According to DFT-r2SCAN, Ag₄CaP₂ in Cmmm (external pressure of 10 GPa) has a DOS near EF (about ±0.2 eV) of 0.224 states/eV per atom.